tetragonal ordered Cs0.5Rb0.5TlCl4 [I-4, no. 82]
functional: HSE
computed E_gap: 3.86 eV